{"formula": "α-cristobalite SiO2(101) with 4.9 single silanols per nm²", "case": "reaction Si-O-H* + SiH(NMe2)3 → Si-O-SiH(NMe2)2* + HNMe2 (next cycle's ligand exchange; following O-H* + SiCl4 → O-SiCl3* + HCl and then O-SiCl3* + H2O → O-SiCl2(OH)* + HCl and then O-SiCl2(OH)* + H2O → O-SiCl(OH)2* + HCl and then O-SiCl(OH)2* + H2O → O-Si(OH)3* + HCl; the grafted Si is bonded to one O of the surface), 1.63 nm² cell", "xc": "r2SCAN+rVV10", "remark": "this method missed its lab check on barriers", "activation barrier (from the adsorbed state) [eV]": 0.72, "transition-state energy (relative to the separated reactants) [eV]": -0.48, "reverse barrier (from the adsorbed products) [eV]": 0.77, "overall barrier (largest rise from any state to a later one, desorption included) [eV]": 0.72}